Calculated properties

crystal & symmetry & case & method & remark & result \\
\hline
clean TiN(100) & - & surface Ti atom (bonded to 5 N, and to Si of the adsorbate; level with the adsorbate-free surface's top heavy atom) beside the adsorbed product of the step SiH2I2 → SiH2I* + I*, coverage 0.86 × 10¹⁴ cm⁻² & RPBE ΔSCF on r²SCAN+rVV10 geometries & its lab check passed, but had no case like this; the program warned about the relaxation's electronic state; the product may have lower forms & titanium 2p3/2 core-electron binding energy shift (ΔCEBE) from the same level in the substrate 0.06 eV \\
amorphous InGaO_x (In/Ga = 2/1) & - & In atom (bonded to 5 O; 2.54 Å from the defect) at interstitial H (charge -1; as a hydroxyl; nearest metals Ga at 2.4 Å, In at 2.5 Å, In at 2.7 Å, In at 2.7 Å and In at 2.8 Å) & r²SCAN & not checked against measurements; a learned potential made the glass; metals trap two of the electrons, and in HSE06 such forms are almost never as stable as charge +1; without the cell's charged background, about 0.2 eV higher per unit of positive charge; with the core hole its sign may differ & initial-state In 1s core-level shift (CLS) from the mean In binding energy in the defect-free film -0.25 eV; initial-state In 1s core-level shift (CLS) from the same atom's binding energy in the pristine structure -0.09 eV \\
amorphous SiO2 with 4.1 OH per nm² & - & etch step (*O)SiF3 + HCl(g) + NH3(g) → *OH + NH3(g) + SiClF3(g) (HCl breaking the last Si-O back bond, with NH3 as the proton's relay; once the site has reacted with 2 HF), at the Si that starts bonded to F at 1.56, F at 1.57, F at 1.57 and O at 1.60 Å, whose 1.60 Å bond breaks, 1.45 nm² cell & r²SCAN+rVV10 & a proton is already shared or passed in the adsorbed state; one patch of a glass that a learned potential made; one site of one small amorphous model; the surface is metastable, as it has a lower form & ZPE correction to the coadsorption energy of both molecules before reaction 0.28 eV \\
beta-SiC & - & (C_Si–O_C) defect complex, 3C polytype, charge +1, C3v symmetry, atom: the defect's O, with 3 Si as neighbours & r²SCAN & - & on-site force constant along the stiffest axis (all other atoms fixed) 14.8 eV/Å²; on-site force constant along the intermediate principal axis (all other atoms fixed) 14.6 eV/Å²; self-force constant along the softest principal axis with the rest of the lattice frozen 10.5 eV/Å² \\
reaction HCOOH* → HCO* + OH* on Mo(110) precovered with 1.1 PhMe per nm² & - & periodic surface cell of 1.75 square nanometres & optB88-vdW//rev-vdW-DF2 & the same calculation in rev-vdW-DF2 missed its lab check on clean surfaces' barriers; any barrier to entering the layer is left out & ETS − E(gas-phase reactant) -1.41 eV \\
clean rutile SnO2(110) slab & - & ordered monolayer of the amine C4H11N (R-NH2 → RNH2*, R = butyl) & BEEF-vdW on rev-vdW-DF2 geometries & this kind of calculation missed its lab check; sensitive to the slab's thickness; at one density or more, not every molecule is bonded to the surface & grafting density giving the lowest per-molecule energy (of 2.33, 3.11 and 4.66) 2.33 molecules/nm² \\
a shorted capacitor of wurtzite Ga0.67Sc0.33N (0001) between Hf(0001) electrodes & - & 8 cation planes thick, ordered alloy with zigzag chains of the rarer cation, hcp Hf strained to fit the film, single domain, at the interface that the polarization points away from & r²SCAN+rVV10 & not checked against measurements; an interface reacted; the film reconstructed here & surface density of contacts between the film's N and the electrode's Hf 52.8 per nm²; shortest N(film)–Hf(electrode) distance 2.04 Å; ⟨d⟩ of N(film)–Hf(electrode) contacts 2.22 Å; surface density of contacts between the film's Ga and the electrode's Hf 21.1 per nm²; shortest Ga(film)–Hf(electrode) distance 2.77 Å; ⟨d⟩ of Ga(film)–Hf(electrode) contacts 2.92 Å \\
amorphous GaZnO_x (Ga/Zn = 1/1) & - & O atom (bonded to 1 Ga and 2 Zn; to 2 Ga and 1 Zn without the defect; 3.69 Å from the defect) at interstitial H (charge -1; as a hydroxyl; nearest metals Ga at 2.4 Å, Zn at 2.5 Å, Zn at 2.5 Å, Ga at 2.8 Å and Ga at 3.0 Å) & r²SCAN & such values missed their lab check; a learned potential made the glass; metals trap two of the electrons & C_Q(¹⁷O) -3.36 MHz; electric field gradient asymmetry parameter 0.37 \\
aqueous [Sc(C3H2O4)(OH)(H2O)4] & - & pentagonal bipyramidal, singlet, ligand bound by 2 carboxyl O; ligand, in any protonation state: malonate & B3LYP-D4/C-PCM with no outer waters & - & distance from the Sc center to the coordinated carboxyl oxygen 2.132 Å; d(Sc–OH) 1.954 Å; shortest Sc–Ow bond distance 2.264 Å; maximum Sc–O(water) bond length 2.343 Å \\
amorphous In-Ga-Zn-O (In:Ga:Zn = 2:1:2) & - & Zn atom (bonded to 4 O at 1.99 to 2.09 Å), quenched, defect-free, sample ID 5 & HSE06 on r²SCAN geometries & such values missed their lab check; a learned potential made the glass & ⁶⁷Zn C_Q -11.1 MHz \\
amorphous In-Ga-Zn-O (In:Ga:Zn = 5:1:3) & - & Zn atom (neighbours O at 1.90, 1.97, 1.98 and 2.00 Å; nearest metal Zn at 2.68 Å), quenched, defect-free, sample ID 6 & HSE06 ΔSCF on r²SCAN geometries & not checked against measurements; a learned potential made the glass & ΔEB(Zn 2p) with respect to the pristine-film Zn average -0.02 eV \\
diffusion of the pair of substitutional Mg and a vacancy on Ti sites along the (011) twin boundary in C54 TiSi2 & - & a shortest, c longest & RPBE & not checked against measurements & energy of the defect at the boundary minus that of the same defect in bulk TiSi2 -1.10 eV \\
(111)-oriented silicon with its outermost atoms capped 1:1 by CH3 & - & C atom (in CF2; bonded to 2 F, and to C and Si of the surface) of reacted CF2 (turned into C2H3F2 (with CH3 from the slab, on Si)), coverage 0.87 × 10¹⁴ cm⁻² & r²SCAN ΔSCF on r²SCAN+rVV10 geometries & other products may be lower & EB(C 1s) (adsorbate-free surface E_vac = 0, calibrated to one experimental line) 292.49 eV \\
hexagonal 2H-MoTe2 (P63/mmc) with Mo sites 4.17% occupied by Os (5.4×10²⁰ dopants/cm³) & - & layered bulk, q = 0 dopants in a periodic supercell, cell fixed at the host r2SCAN+rVV10 lattice, dopant site mm2, spin-orbit coupling not included & HSE06 on r²SCAN+rVV10 geometries & not checked against measurements & EV(doped) − EV(undoped) with the host cores aligned -0.065 eV; unfolded spectral weight of the valence band maximum 86 %; Os contribution to the valence band maximum 2.6 %; CBM shift upon doping, with host-core alignment 0.002 eV; Bloch spectral weight of the CB edge 77 %; Os-projected weight of the conduction-band edge 4.9 % \\
gaseous CMe2 & - & name: dimethylcarbon & G0W0@ωB97X-D3(BJ)//ωB97X-D3(BJ) & a ground state's spin is unsure & negative of the energy of occupied level 1 relative to vacuum, counted from the highest, degenerate levels grouped 8.5 eV; negative of the energy of occupied level 2 relative to vacuum, counted from the highest, degenerate levels grouped 12.8 eV; negative of the energy of occupied level 3 relative to vacuum, counted from the highest, degenerate levels grouped 14.1 eV; negative of the energy of occupied level 4 relative to vacuum, counted from the highest, degenerate levels grouped 14.7 eV; negative of the energy of occupied level 5 relative to vacuum, counted from the highest, degenerate levels grouped 15.6 eV; negative of the energy of occupied level 6 relative to vacuum, counted from the highest, degenerate levels grouped 18.1 eV \\
the aqueous cleavage of the Si-N bond of Si(NHSiH3)2(OH)-NHSiH3 (a cluster model of silicon nitride) by H3PO4 with H3O⁺ & - & 3 further explicit waters, etchant at 1 mol/L, its parts already together, associative path & ωB97M-V/C-PCM//B3LYP-D4 & this method missed its lab check; the change with temperature is unreliable; ωB97M-V's Si-N barriers are far below those from measured etch rates & log10 of the Eyring rate constant per bond (s⁻¹) at 80 °C and 1 M preassociated etchant 2.3; log10 of the Eyring rate constant per bond (s⁻¹) at 160 °C and 1 M preassociated etchant 2.3 \\
amorphous In2O3 (a-In2O3) & - & In atom (with a share of the trapped electrons; neighbours O at 2.06, 2.13, 2.19 and 2.29 Å; nearest metal In at 2.93 Å; 2.93 Å from the defect) at interstitial H (charge -1; as a hydroxyl; nearest metals In at 2.4 Å, In at 2.6 Å, In at 2.6 Å, In at 2.9 Å and In at 2.9 Å) & LAK ΔSCF on r²SCAN geometries & not checked against measurements; a learned potential made the glass; it may ionize in a larger cell; metals trap two of the electrons, and in HSE06 such forms are almost never as stable as charge +1; includes a lasting rearrangement of the glass; without the cell's charged background, about 0.2 eV higher per unit of positive charge & ΔEB(In 3d) with respect to the pristine-film In average -0.32 eV \\
AlN(0001) with 0.75 F per top-layer Al atom & - & surface F atom (bonded to Al; 0.1 Å below the adsorbate-free surface's top heavy atom; one of 2 alike) beside reacted SiH2Cl2 (split into ClH2Si (on Al and F) and Cl (on Al)), coverage 1.00 × 10¹⁴ cm⁻² & HSE06 ΔSCF on r²SCAN+rVV10 geometries & its lab check passed, but had no case like this; the slab has an unscreened polarization field; the slab's own field lowers the top's lines by roughly 0.55 eV against the substrate's; other products may be lower & EB(F 1s) (adsorbate-free surface E_vac = 0, calibrated to one experimental line) 690.56 eV \\
aqueous conversion of [As(H2SiO4)(OH)2]⁻ (trigonal pyramidal, singlet, ligand bound by 1 O, protonated at O ×2) to [AsO(H3SiO4)(OH)]⁻ (trigonal pyramidal, singlet, ligand bound by 1 O, protonated at O ×3) & - & balanced by liquid water; ligand, in any protonation state: silicate & ωB97M-V/SMD//B3LYP-D4 with 12 explicit outer waters and a learned potential's vibrations & not checked against measurements; unsure by about 10 kJ/mol & change in standard Gibbs free energy at 25 °C 13.0 kJ mol⁻¹ \\
aqueous cleavage of the Si-N bond of Si(OPO(OH)2)(OH)2-NHSiH3 (a cluster model of nitride in phosphoric acid) by HF2⁻ with NH4⁺ & - & 3 more waters included explicitly, 1 mol dm⁻³ etchant with its components already associated, proceeds associatively & LC-ωPBE-D3(BJ)/SMD//B3LYP-D4 & this method missed its lab check & Gibbs energy change ΔG for forming the prereaction complex from the separated reactants at 25 °C -2.2 kJ mol⁻¹; ΔG_TS1 referenced to the separate reactants (Si–F bond making and H transfer, T = 25 °C) 15.9 kJ mol⁻¹; ΔG(INT) vs. separated reactants (adduct, 25 °C) -40.1 kJ mol⁻¹; G(TS2) − G(separated reactants) for the Si–N bond-breaking step at 25 °C -23.0 kJ mol⁻¹; relative Gibbs energy of the post-reaction complex (25 °C, separated reactants as zero) -82.5 kJ mol⁻¹ \\
bare W(100) & - & one impact of a neutral 25 eV He atom, incident along the normal, on a line that passes 1.63 Å from W at the top and 1.06 Å from W 1.5 Å below the top, slab at 0 K, at the moment of the greatest force on the projectile & PBEsol on r²SCAN geometries & not checked against measurements; one trajectory, not a mean & system potential energy measured from that of the unperturbed target and the free projectile 21.77 eV \\
oxygen interstitial in the subsurface region of Ir(111) & - & least tightly bound of 9 adsorbed O per cell (15.5 per nm²), incorporated at its most favorable site up to 2.15 Å into the slab, with the others kept on the surface & rev-vdW-DF2 & metastable, as a structure with a displaced host atom lies lower & vertical offset of O above the highest atoms of the clean substrate -0.53 Å; shortest O–Ir distance 1.94 Å; r(O···O) to the closest other O in the layer 2.56 Å; net charge on oxygen (Bader partitioning) -0.88 e \\
α-Al2O3 & R-3c & (Hf_Al–H_i) defect complex, charge +1, spin 1/2, about C1 symmetry, nucleus: O with 1 H at 1.78 Å and 4 Al at 1.89 to 2.01 Å, 1.78 Å from the atom with the most spin & HSE06 & this charge is never the stable one & ¹⁷O HFC principal value Aii (lowest in magnitude) -38.0 MHz; intermediate-magnitude principal value of the ¹⁷O hyperfine tensor -38.2 MHz; ¹⁷O HFC principal value Aii (greatest in magnitude) -94.6 MHz; core-polarisation term of the isotropic ¹⁷O HFCC 14.9 MHz \\
O vacancy near the interface of amorphous SiO2 on single-layer MoS2 & - & 1.8 Å deep in a-SiO2, measured from interface 1 & HISS & one site in one model; one charge is only metastable; includes a wider rearrangement of the stack; the same calculation in HSE06 missed its lab check & ε(+1/0) − E_VBM (monolayer MoS2) -0.43 eV \\